DFT results

With HSE06@PBE, we obtain for the (11-20) surface of NaYAsBr [R3m] (4.1 Å film) an ionization energy of 4.66 eV.